First-principles data

When a neutral La vacancy in BaLaBi (I4/mmm) (30-atom cell) is calculated with PBEsol, the electronic density of states near the Fermi level (within about 0.4 eV) is 1.077 states/eV per atom. We ran PET-OMAD-S (machine-learned potential) on tetragonal GaIn₂Mg₅ (No. 139) and found that its Voigt–Reuss–Hill shear modulus is 18.11 GPa, its isotropic Young's modulus in the Voigt–Reuss–Hill (VRH) scheme is 47.46 GPa, its C11 is 62.52 GPa, its C12 is 28.49 GPa, its C13 is 33.49 GPa and its C33 is 58.82 GPa. We ran HSE06 on the (10-10) surface of Sc3AgIn2 (P-3m1) (12.8 Å film) and found that its work function φ is 3.58 eV. We ran HSEsol on tetragonal InK₃Br₄ (No. 139) and found that its calculated band gap is 2.88 eV. We ran r2SCAN+SOC on the (100) tetragonal Nb₂HfSi₂ surface (No. 127) (3.4 Å thick film) and found that its γ_surf is 2.82 J/m2. We ran r2SCAN on the (100) surface of CaCu2O3 (Pmmn) (4.1 Å film) and found that its EA is 4.44 eV. When hexagonal Al₆Zn₂Ni (No. 189) is calculated with HSE06 (remark: doubtful: it includes the strain energy of another functional's geometry), the E_f is -0.14 eV atom⁻¹. We ran r2SCAN on orthorhombic Co₄Ta₃Ge₂Si₂ (No. 71) and found that its cell parameter a is 3.710 Å, its unit cell dimension b is 6.357 Å, its lattice constant c is 12.29 Å, its density ρ is 11.23 g/cm^3, its average nearest-neighbor distance is 2.391 Å and its mean bond length at the Ta site for 6-fold coordination is 2.676 Å. We ran PBEsol on the (112̄0) trigonal FeOsBaO₆ surface (No. 149) (10.2 Å thick film) (remark: doubtful) and found that its EA is 5.05 eV. We ran SevenNet-l3i5 (machine-learned potential) on the (100) tetragonal SnPd₃ surface (No. 139) (4.1 Å thick film) and found that its γ_surf is 1.17 J/m2. We ran r2SCAN on Cs2U2O6BrCl (Pm) and found that its max. Γ phonon freq. (computed cell) is 840.5 cm^-1 and its enthalpy of mixing ΔH_mix from the P21/m end members CsUO₃Cl and CsUO₃Br is 0.918 meV per atom. When a neutral interstitial Li atom (Liᵢ) in rhombohedral TcAg₂I₆ (No. 148) (36-atom supercell) is calculated with rVV10, the electronic density of states near the Fermi level (within about 0.4 eV) is 0.811 states/eV per atom. We ran SevenNet-l3i5 (machine-learned potential) on the (010) monoclinic InAuPd₄ surface (No. 12) (5.9 Å thick film) and found that its γ_surf is 1.28 J/m2. When Zn-site In (In_Zn) (3-fold site) in rhombohedral WZn₂MgO₆ (No. 146) (sublattice concentration 1/8) is calculated with vdW-DF2 (remark: doubtful: it includes the strain energy of another functional's geometry), the ΔE_sub is 1.26 eV. We ran PBEsol on Cu4Zn2SiGeSe8 (Amm2) and found that its volume per atom is 21.1 Å3/atom. We ran PBEsol on Ru substituting for Zn (site 5 of 8) in ZnS (P3m1) (1 in 24) and found that its total magnetization of the cell is 2 μB and its highest spin magnetic moment among all atomic sites is 1.085 μB. We ran HISS on Ir-site Pt (Pt_Ir) in monoclinic Zn₅Ag₂Ir (No. 12) (sublattice concentration 1/4) and found that its electronic density of states near the Fermi level (within about 0.4 eV) is 0.228 states/eV per atom. We ran r2SCAN+D3(BJ) on the (101̄0) trigonal Sn₆In₂CuAu₃ surface (No. 164) (3.8 Å thick film) and found that its γ_surf is 0.65 J/m2. When monoclinic NiPdTaTe₃ (No. 11) is calculated with rVV10, the volume per atom is 24.6 Å3/atom. We ran r2SCAN on the neutral In vacancy (V_In) in tetragonal ordered In₀.₈Ga₀.₂P (No. 82) (30-atom supercell) and found that its total magnetization of the cell is 3 μB and its highest spin magnetic moment among all atomic sites is 0.420 μB. When Ga substituting for Mg in akimotoite (MgSiO3) (R-3) (1 in 14) is calculated with SevenNet-0+D3(BJ) (machine-learned potential) (remark: doubtful: the cell isn't fully relaxed), the ΔE_sub is 3.29 eV. We ran HSE06 on orthorhombic Zr₃B₄ (No. 71) (remark: doubtful: it includes the strain energy of another functional's geometry) and found that its E_f is -0.91 eV atom⁻¹. We ran HSE06 on the (110) surface of SrCa2Au (P4mm) (5.3 Å film) (remark: doubtful: it includes the strain energy of another functional's geometry) and found that its γ_surf is 0.45 J/m2. When the (112̄0) surface plane of rhombohedral RbBrF₆ (rubidium hexafluorobromate(V)) (No. 166) (3.9 Å thick film) is calculated with LDA (remark: doubtful: it includes the strain energy of another functional's geometry), the γ_surf is 0.13 J/m2. We ran r2SCAN+SOC on Rh3Cu (R-3m) and found that its electronic density of states near the Fermi level (within about 0.2 eV) is 1.103 states/eV per atom and its Fermi velocity averaged over the Fermi surface is 4.348 10⁵ m/s. When an isolated sheet of tetragonal ordered BiOBr₀.₅I₀.₅ (No. 99) (layer count 1) is calculated with r2SCAN+D3(BJ), the hole effective mass (harmonic mean over directions) is 0.458 mₑ. When the (010) orthorhombic Zr₄HfCN₄ surface (No. 44) (6.8 Å thick film) is calculated with HSE06, the work function φ is 2.27 eV. We ran r2SCAN+rVV10 on a sheet of SnGeTe2 (Pmc21) (2 layers) (remark: doubtful: the cells may differ in a second way, such as a distortion that only some of them made, so their differences needn't come from the stated change) and found that its EA is 3.32 eV. When the neutral Pt vacancy (V_Pt) in rhombohedral Al₃PtLa₂ (No. 166) (24-atom cell, μi = μi(pure element)) is calculated with PET-MAD-S 1.6 (machine-learned potential), the formation energy E_f is 2.90 eV. When a sheet of AsP (P3m1) (2 layers) is calculated with HSE06+D3(BJ) (remark: doubtful), the VBM depth below vacuum is 6.19 eV. When a sheet of BiSF (P3m1) (1 layer) is calculated with PET-MAD-S 1.6+D3(BJ) (machine-learned potential), the cleaving energy is 0.39 J/m2. When Pd5Cd (C2/m) is calculated with PBEsol, the volume per atom is 15.1 Å3/atom.